Computed values

crystal; space group; theory; result
Nb3W(PO4)6; R3; r2SCAN+U shifted to the HSE06 gap; "n_∞ 2.05; optical dielectric constant 4.19; n(589 nm) 1.87; zero-frequency electronic birefringence Δn(0) 0.011; Δn(589 nm) 0.029; lowest photon energy with direct absorption coefficient α_dir ≥ 1 μm⁻¹ 0.80 eV"
C6HOF5; P21/c; r2SCAN+rVV10 shifted to the HSE06 gap; "n_∞ 1.66; optical dielectric constant 2.76; n(589 nm) 1.69; zero-frequency electronic birefringence Δn(0) 0.250; Δn(589 nm) 0.273; V-number 28"
FrLiZnTe2; I-4m2; r2SCAN+rVV10 shifted to the HSE06 gap; "n_∞ 2.41; optical dielectric constant 5.80; n(589 nm) 2.62; zero-frequency electronic birefringence Δn(0) 0.053; Δn(589 nm) 0.086; lowest photon energy with direct absorption coefficient α_dir ≥ 1 μm⁻¹ 2.38 eV"
K2GaSbBr6; R3; r2SCAN+rVV10 shifted to the HSE06 gap; "n_∞ 2.35; optical dielectric constant 5.55; n(589 nm) 2.74; zero-frequency electronic birefringence Δn(0) 0.027; Δn(589 nm) 0.019; lowest photon energy with direct absorption coefficient α_dir ≥ 1 μm⁻¹ 1.40 eV"
Na8CmSi6O18; R-3m; r2SCAN shifted to the HSE06 gap; "n_∞ 1.67; optical dielectric constant 2.80; n(589 nm) 2.16; zero-frequency electronic birefringence Δn(0) 0.049; Δn(589 nm) 0.557; lowest photon energy with direct absorption coefficient α_dir ≥ 1 μm⁻¹ 1.99 eV"
RbLi2BN2; I4/mmm; r2SCAN shifted to the HSE06 gap; "n_∞ 1.87; optical dielectric constant 3.51; n(589 nm) 1.91; zero-frequency electronic birefringence Δn(0) 0.225; Δn(589 nm) 0.247; V-number 34"
TlGeVBr6; P312; r2SCAN+U+rVV10 shifted to the HSE06 gap; "n_∞ 2.24; optical dielectric constant 5.02; n(589 nm) 1.93; zero-frequency electronic birefringence Δn(0) 0.190; Δn(589 nm) 0.464; lowest photon energy with direct absorption coefficient α_dir ≥ 1 μm⁻¹ 1.58 eV"
C14H12CuN2O8S2; P-1; r2SCAN+rVV10 shifted to the HSE06 gap; "n_∞ 1.77; optical dielectric constant 3.12; n(589 nm) 1.80; zero-frequency electronic birefringence Δn(0) 0.327; Δn(589 nm) 0.358; V-number 33"
SrEuO(BO3); Pnma; r2SCAN shifted to the HSE06 gap; "n_∞ 1.74; optical dielectric constant 3.03; n(589 nm) 1.77; zero-frequency electronic birefringence Δn(0) 0.039; Δn(589 nm) 0.039; V-number 30"
TlPb2Ta3O10; P4/mmm; r2SCAN shifted to the HSE06 gap; "n_∞ 2.21; optical dielectric constant 4.90; n(589 nm) 2.28; zero-frequency electronic birefringence Δn(0) 0.017; Δn(589 nm) 0.011; V-number 27"
Rb3AcV2O8; P-3m1; r2SCAN shifted to the HSE06 gap; "n_∞ 1.80; optical dielectric constant 3.22; n(589 nm) 1.83; zero-frequency electronic birefringence Δn(0) 0.053; Δn(589 nm) 0.056; V-number 31"
CaAgSbTe3; P21/m; r2SCAN+rVV10 shifted to the HSE06 gap; "n_∞ 3.81; optical dielectric constant 14.5; n(589 nm) 4.94; zero-frequency electronic birefringence Δn(0) 0.228; Δn(589 nm) 1.039; lowest photon energy with direct absorption coefficient α_dir ≥ 1 μm⁻¹ 1.45 eV"
KPuCl6; C2/m; r2SCAN+rVV10 shifted to the HSE06 gap; "n_∞ 2.00; optical dielectric constant 4.00; n(589 nm) 2.18; zero-frequency electronic birefringence Δn(0) 0.081; Δn(589 nm) 0.431; lowest photon energy with direct absorption coefficient α_dir ≥ 1 μm⁻¹ 1.81 eV"
Rb2S5; P212121; r2SCAN+rVV10 shifted to the HSE06 gap; "n_∞ 2.08; optical dielectric constant 4.32; n(589 nm) 2.20; zero-frequency electronic birefringence Δn(0) 0.101; Δn(589 nm) 0.128; V-number 8.7"
MgSn3Br2Cl6; C2/m; r2SCAN+rVV10 shifted to the HSE06 gap; "n_∞ 2.15; optical dielectric constant 4.62; n(589 nm) 2.28; zero-frequency electronic birefringence Δn(0) 0.172; Δn(589 nm) 0.243; V-number 10"
Ce3Au3Sb4; I-43d; r2SCAN+rVV10 shifted to the HSE06 gap; "n_∞ 4.40; optical dielectric constant 19.3; n(589 nm) 5.65; lowest photon energy with direct absorption coefficient α_dir ≥ 1 μm⁻¹ 1.16 eV; calculated absorption onset energy minus bandgap 0.26 eV; lowest photon energy with direct absorption coefficient α_dir ≥ 10 μm⁻¹ 1.65 eV"